antifluorite Mg2Sn (Fm-3m), (110) surface, 7.1 Å film / PBE+D3(BJ) (remark: doubtful) / density of states within about 0.2 eV of the Fermi level 0.229 states/eV per atom
MnFe6 (C2/m) / r²SCAN / density of states within about 0.2 eV of the Fermi level 0.631 states/eV per atom / spin polarisation near the Fermi level 15.15 % / largest spin moment on one atom 2.531 μB
HfZr2NbN4 (P-6m2) / PBEsol / density of states within about 0.2 eV of the Fermi level 0.357 states/eV per atom
CsCl-type TaW (110), slab thickness = 4.6 Å / PBE / density of states within about 0.2 eV of the Fermi level 1.315 states/eV per atom